First-principles data

crystal  space group  system  method  remark  result
laitakarite (Bi4Se3)  R-3m  holes  HSE06 with spin–orbit coupling  -  Seebeck coefficient at 300 K (doping 1e+18 per cm³) -41 μV/K; Seebeck coefficient at 300 K (doping 1e+19 per cm³) -41 μV/K; Seebeck coefficient at 300 K (doping 1e+20 per cm³) -34 μV/K; Seebeck coefficient at 300 K (doping 1e+21 per cm³) 17 μV/K
Sn(SCN)F  Pnma  holes  r2SCAN with spin–orbit coupling  -  Seebeck coefficient at 300 K (doping 1e+18 per cm³) 600 μV/K; Seebeck coefficient at 300 K (doping 1e+19 per cm³) 403 μV/K; Seebeck coefficient at 300 K (doping 1e+20 per cm³) 218 μV/K; Seebeck coefficient at 300 K (doping 1e+21 per cm³) 75 μV/K
rhombohedral ordered Mg0.2Cd0.8Se  R3m, #160  hole transport  HSE06 with spin–orbit coupling  -  Seebeck coefficient at 300 K (doping 1e+18 per cm³) 451 μV/K; Seebeck coefficient at 300 K (doping 1e+19 per cm³) 258 μV/K; Seebeck coefficient at 300 K (doping 1e+20 per cm³) 108 μV/K; Seebeck coefficient at 300 K (doping 1e+21 per cm³) 42 μV/K
Rb2KScF6  I4/m  holes  HSE06 with spin–orbit coupling  The holes are so heavy that they may hop rather than move in bands, which the calculation assumes  Seebeck coefficient at 300 K (doping 1e+18 per cm³) 839 μV/K; Seebeck coefficient at 300 K (doping 1e+19 per cm³) 641 μV/K; Seebeck coefficient at 300 K (doping 1e+20 per cm³) 442 μV/K; Seebeck coefficient at 300 K (doping 1e+21 per cm³) 244 μV/K
monoclinic HgMg2Se3  Cc, #9  CB electrons  HSE06 with spin–orbit coupling  -  Seebeck coefficient at 300 K (doping 1e+18 per cm³) -276 μV/K; Seebeck coefficient at 300 K (doping 1e+19 per cm³) -109 μV/K; Seebeck coefficient at 300 K (doping 1e+20 per cm³) -29 μV/K
orthorhombic aluminum chloride oxide  Pmmn, #59  hole transport  r2SCAN with spin–orbit coupling  -  Seebeck coefficient at 300 K (doping 1e+18 per cm³) 682 μV/K; Seebeck coefficient at 300 K (doping 1e+19 per cm³) 484 μV/K; Seebeck coefficient at 300 K (doping 1e+20 per cm³) 288 μV/K; Seebeck coefficient at 300 K (doping 1e+21 per cm³) 104 μV/K
trigonal cuprous phosphate  P-3m1, #164  CB electrons  r2SCAN with spin–orbit coupling  The undoped crystal's own electrons and holes change the coefficient by 10 μV/K or more up to 10¹⁸ per cm³ at 600 K and up to 10¹⁹ at 900 K, and the second set's often at heavier doping and lower temperature too. Those values hang on the gap, and on giving electrons and holes the same relaxation time. r2SCAN usually makes a gap too narrow. HSE06 gives these bands a gap of 1.96 eV  Seebeck coefficient at 300 K (doping 1e+18 per cm³) -532 μV/K; Seebeck coefficient at 300 K (doping 1e+19 per cm³) -336 μV/K; Seebeck coefficient at 300 K (doping 1e+20 per cm³) -159 μV/K; Seebeck coefficient at 300 K (doping 1e+21 per cm³) -34 μV/K
orthorhombic TcP3  Pnma, #62  hole transport  r2SCAN with spin–orbit coupling  The undoped crystal's own electrons and holes change the coefficient by 10 μV/K or more up to 10¹⁹ per cm³ at 600 K and up to 10²⁰ at 900 K, and the second set's often at heavier doping and lower temperature too. Those values, of which some even have their sign reversed, hang on the gap, and on giving electrons and holes the same relaxation time. r2SCAN usually makes a gap too narrow. HSE06 gives these bands a gap of 0.90 eV  Seebeck coefficient at 300 K (doping 1e+18 per cm³) 521 μV/K; Seebeck coefficient at 300 K (doping 1e+19 per cm³) 330 μV/K; Seebeck coefficient at 300 K (doping 1e+20 per cm³) 169 μV/K; Seebeck coefficient at 300 K (doping 1e+21 per cm³) 56 μV/K
Bi2MgF12  P-1  electrons  HSE06 with spin–orbit coupling  -  Seebeck coefficient at 300 K (doping 1e+18 per cm³) -485 μV/K; Seebeck coefficient at 300 K (doping 1e+19 per cm³) -290 μV/K; Seebeck coefficient at 300 K (doping 1e+20 per cm³) -118 μV/K; Seebeck coefficient at 300 K (doping 1e+21 per cm³) -29 μV/K
cubic Ta2Lu2O7  Fd-3m, #227  CB electrons  HSE06 with spin–orbit coupling  -  Seebeck coefficient at 300 K (doping 1e+18 per cm³) 40 μV/K; Seebeck coefficient at 300 K (doping 1e+19 per cm³) 33 μV/K; Seebeck coefficient at 300 K (doping 1e+20 per cm³) -52 μV/K; Seebeck coefficient at 300 K (doping 1e+21 per cm³) -58 μV/K
Ag2InGaSe4  I-4  electrons  HSE06 with spin–orbit coupling  -  Seebeck coefficient at 300 K (doping 1e+18 per cm³) -218 μV/K; Seebeck coefficient at 300 K (doping 1e+19 per cm³) -75 μV/K; Seebeck coefficient at 300 K (doping 1e+20 per cm³) -21 μV/K
CuAlTeSe  I212121  holes  HSE06 with spin–orbit coupling  -  Seebeck coefficient at 300 K (doping 1e+18 per cm³) 456 μV/K; Seebeck coefficient at 300 K (doping 1e+19 per cm³) 272 μV/K; Seebeck coefficient at 300 K (doping 1e+20 per cm³) 128 μV/K; Seebeck coefficient at 300 K (doping 1e+21 per cm³) 60 μV/K
orthorhombic CdYbNa2Sb2  Pmc21, #26  hole transport  r2SCAN with spin–orbit coupling  The undoped crystal's own electrons and holes change the coefficient by 10 μV/K or more up to 10²¹ per cm³ at 300 K, up to 10²¹ at 600 K and up to 10²¹ at 900 K, and the second set's often at heavier doping and lower temperature too. Those values, of which some even have their sign reversed, hang on the overlap, and on giving electrons and holes the same relaxation time. r2SCAN can close a real gap. HSE06 gives these bands a gap of 0.68 eV; The holes are so heavy that they may hop rather than move in bands, which the calculation assumes  Seebeck coefficient at 300 K (doping 1e+18 per cm³) -122 μV/K; Seebeck coefficient at 300 K (doping 1e+19 per cm³) -122 μV/K; Seebeck coefficient at 300 K (doping 1e+20 per cm³) -127 μV/K; Seebeck coefficient at 300 K (doping 1e+21 per cm³) -126 μV/K
rhombohedral Ti7Ba2O16  R-3, #148  CB electrons  HSE06 with spin–orbit coupling  The electrons are so heavy that they may hop rather than move in bands, which the calculation assumes  Seebeck coefficient at 300 K (doping 1e+18 per cm³) -804 μV/K; Seebeck coefficient at 300 K (doping 1e+19 per cm³) -605 μV/K; Seebeck coefficient at 300 K (doping 1e+20 per cm³) -407 μV/K; Seebeck coefficient at 300 K (doping 1e+21 per cm³) -210 μV/K
Bi10O12(SeO4)3  C2  electrons  HSE06 with spin–orbit coupling  -  Seebeck coefficient at 300 K (doping 1e+18 per cm³) -524 μV/K; Seebeck coefficient at 300 K (doping 1e+19 per cm³) -328 μV/K; Seebeck coefficient at 300 K (doping 1e+20 per cm³) -144 μV/K; Seebeck coefficient at 300 K (doping 1e+21 per cm³) -14 μV/K
rhombohedral LaRbS2  R-3m, #166  hole transport  HSE06 with spin–orbit coupling  -  Seebeck coefficient at 300 K (doping 1e+18 per cm³) 568 μV/K; Seebeck coefficient at 300 K (doping 1e+19 per cm³) 375 μV/K; Seebeck coefficient at 300 K (doping 1e+20 per cm³) 217 μV/K; Seebeck coefficient at 300 K (doping 1e+21 per cm³) 127 μV/K
orthorhombic ZrScCuSe4  Imma, #74  hole transport  r2SCAN with spin–orbit coupling  The undoped crystal's own electrons and holes change the coefficient by 10 μV/K or more up to 10¹⁹ per cm³ at 300 K, up to 10²⁰ at 600 K and up to 10²⁰ at 900 K, and the second set's often at heavier doping and lower temperature too. Those values, of which some even have their sign reversed, hang on the overlap, and on giving electrons and holes the same relaxation time. r2SCAN can close a real gap. HSE06 gives these bands a gap of 0.31 eV  Seebeck coefficient at 300 K (doping 1e+18 per cm³) -11 μV/K; Seebeck coefficient at 300 K (doping 1e+19 per cm³) 28 μV/K; Seebeck coefficient at 300 K (doping 1e+20 per cm³) 99 μV/K; Seebeck coefficient at 300 K (doping 1e+21 per cm³) 41 μV/K
monoclinic Cu2SiSe3  Cc, #9  hole transport  r2SCAN with spin–orbit coupling  The undoped crystal's own electrons and holes change the coefficient by 10 μV/K or more up to 10¹⁸ per cm³ at 600 K and up to 10¹⁹ at 900 K, and the second set's often at heavier doping and lower temperature too. Those values, of which some even have their sign reversed, hang on the gap, and on giving electrons and holes the same relaxation time. r2SCAN usually makes a gap too narrow. HSE06 gives these bands a gap of 1.37 eV  Seebeck coefficient at 300 K (doping 1e+18 per cm³) 540 μV/K; Seebeck coefficient at 300 K (doping 1e+19 per cm³) 347 μV/K; Seebeck coefficient at 300 K (doping 1e+20 per cm³) 179 μV/K; Seebeck coefficient at 300 K (doping 1e+21 per cm³) 65 μV/K
rhombohedral cadmium monoxide  R3m, #160  hole transport  r2SCAN with spin–orbit coupling  The undoped crystal's own electrons and holes change the coefficient by 10 μV/K or more up to 10¹⁹ per cm³ at 300 K, up to 10²⁰ at 600 K and up to 10²⁰ at 900 K, and the second set's often at heavier doping and lower temperature too. Those values, of which some even have their sign reversed, hang on the gap, and on giving electrons and holes the same relaxation time. r2SCAN usually makes a gap too narrow. HSE06 gives these bands a gap of 1.05 eV  Seebeck coefficient at 300 K (doping 1e+18 per cm³) -114 μV/K; Seebeck coefficient at 300 K (doping 1e+19 per cm³) 337 μV/K; Seebeck coefficient at 300 K (doping 1e+20 per cm³) 235 μV/K; Seebeck coefficient at 300 K (doping 1e+21 per cm³) 93 μV/K
monoclinic CH4LiO3P  P21/c, #14  hole transport  r2SCAN with spin–orbit coupling  The holes are so heavy that they may hop rather than move in bands, which the calculation assumes  Seebeck coefficient at 300 K (doping 1e+18 per cm³) 732 μV/K; Seebeck coefficient at 300 K (doping 1e+19 per cm³) 533 μV/K; Seebeck coefficient at 300 K (doping 1e+20 per cm³) 334 μV/K; Seebeck coefficient at 300 K (doping 1e+21 per cm³) 135 μV/K
TaO(AsO4)  P4/n  electrons  r2SCAN with spin–orbit coupling  -  Seebeck coefficient at 300 K (doping 1e+18 per cm³) -489 μV/K; Seebeck coefficient at 300 K (doping 1e+19 per cm³) -294 μV/K; Seebeck coefficient at 300 K (doping 1e+20 per cm³) -123 μV/K; Seebeck coefficient at 300 K (doping 1e+21 per cm³) -38 μV/K
tetragonal Ba3Si4  P42/mnm, #136  hole transport  HSE06 with spin–orbit coupling  -  Seebeck coefficient at 300 K (doping 1e+18 per cm³) 593 μV/K; Seebeck coefficient at 300 K (doping 1e+19 per cm³) 410 μV/K; Seebeck coefficient at 300 K (doping 1e+20 per cm³) 218 μV/K; Seebeck coefficient at 300 K (doping 1e+21 per cm³) 70 μV/K
orthorhombic PbCa3H2  Cmcm, #63  hole transport  HSE06 with spin–orbit coupling  -  Seebeck coefficient at 300 K (doping 1e+18 per cm³) 396 μV/K; Seebeck coefficient at 300 K (doping 1e+19 per cm³) 211 μV/K; Seebeck coefficient at 300 K (doping 1e+20 per cm³) 69 μV/K; Seebeck coefficient at 300 K (doping 1e+21 per cm³) 51 μV/K
beta-Ge3N4  P63/m  holes  HSE06 with spin–orbit coupling  -  Seebeck coefficient at 300 K (doping 1e+18 per cm³) 714 μV/K; Seebeck coefficient at 300 K (doping 1e+19 per cm³) 516 μV/K; Seebeck coefficient at 300 K (doping 1e+20 per cm³) 318 μV/K; Seebeck coefficient at 300 K (doping 1e+21 per cm³) 124 μV/K